ωB97M-V/SMD//B3LYP-D4 gives the aqueous reaction in which ethaneperoxoic acid oxidizes Si(OH)F$_{2}$-H at its Si–H bond (multistep oxidation in 1 M etchant with 3 extra explicit solvent waters) (remark: this method missed its lab check; in ωB97M-V/SMD it lies below a neighboring minimum, so is no barrier from that side) a ΔG(separated reactants → TS2) at 25 °C (H transfer) of 35.3 kJ mol⁻¹.
transition-state theory on rev-vdW-DF2//r2SCAN+rVV10 predicts that the reaction N-H* + HfCp(NMe2)3 → N-Hf(C5H5)(NMe2)2* + HNMe2 (HfCp(NMe2)3 = (cyclopentadienyl)tris(dimethylamido)hafnium) at a full inhibitor layer of benzenethiol (bound by PhSH + NH2* → C6H5S* + NH3; 3.4 per nm²) on a-Si$_{3}$N$_{4}$ surface bearing 4.3 NH$_{2}$ groups and 4.3 NH groups per nm² (1.16 nm² supercell, gas pressure 10 Pa) (remark: not checked against measurements; from a constrained structure, not a true saddle; its edge-sharing tetrahedra may be unusually reactive; one patch of a glass that a learned potential made; the final products' energy is unknown; the slab has a lower form; with estimated vibrations) has a log10 of the site-normalized net reaction rate in s⁻¹ at 150 °C, with competing channels neglected of -83.3, a log10 of the site-normalized net reaction rate in s⁻¹ at 250 °C, with competing channels neglected of -68.2 and a log10 of the site-normalized net reaction rate in s⁻¹ at 350 °C, with competing channels neglected of -58.0.
r2SCAN+rVV10//rev-vdW-DF2 predicts that SiHCl* → SiCl* + H* on Si-terminated HfSi(210) (b < c < a) (remark: the same calculation in rev-vdW-DF2 missed its lab check) has an E$_{TS}$ − E$_{IS}$, with the adsorbed reactant as initial state of 0.59 eV.
transition-state theory with Eckart tunneling on r2SCAN-D4//ωB97X-D3(BJ) gives the gas-phase ligand exchange Si(CH3)3(N(CH3)2) + SiH3N(CH3)2 → Si(CH3)2(N(CH3)2)2 + SiH3CH3 (remark: not checked against measurements) a log₁₀ of the second-order rate constant (cm³ molecule⁻¹ s⁻¹) in the infinite-pressure limit at 100 °C of -47.8, a log₁₀ of the second-order rate constant (cm³ molecule⁻¹ s⁻¹) in the infinite-pressure limit at 200 °C of -41.5, a log₁₀ of the second-order rate constant (cm³ molecule⁻¹ s⁻¹) in the infinite-pressure limit at 300 °C of -37.3 and a log₁₀ of the second-order rate constant (cm³ molecule⁻¹ s⁻¹) in the infinite-pressure limit at 400 °C of -34.4.